Computed values

P_Ge + H near the GeO2/Ge(001) interface, located in Ge, interface 1 at a distance of 3.6 Å by r2SCAN (remark: one site in one model; one charge is only metastable; the same calculation in HSE06 missed its lab check) => E(+2/+1) − E_V, with E_V of Ge -0.59 eV, E(+1/0) − E_V, with E_V of Ge -0.34 eV